{"formula": "CuVMo3S8", "sg": "Pnnm", "xc": "r2SCAN", "Wulff-averaged surface energy [J/m^2]": 0.57, "percentage area of the main crystallographic form in the equilibrium habit [%]": 53, "equilibrium morphology flatness": 3.63, "elongation of the Wulff polyhedron": 1.02, "sphericity of the equilibrium crystal shape": 0.71, "energy of formation of a 5 nm nanocrystal [eV/atom]": -0.810}
{"formula": "Y2GaSi", "sg": "P21/m", "xc": "r2SCAN", "remark": "the magnetic order is undecided", "max. atomic moment [μ_B]": 0.10, "saturation magnetic polarisation J_s [T]": 0.00, "spin polarization ratio at the Fermi energy (absolute value) [%]": 0.00, "lowest energy among non-FM spin configurations, referenced to FM [meV per magnetic atom]": -4}
{"formula": "CeSbSe", "sg": "P4/nmm", "xc": "r2SCAN", "formation energy from the elements [eV/atom]": -1.62}
{"formula": "InGa2Se3", "sg": "P-31m", "xc": "vdW-DF3-opt2", "mean atomic volume [A^3/atom]": 26.6}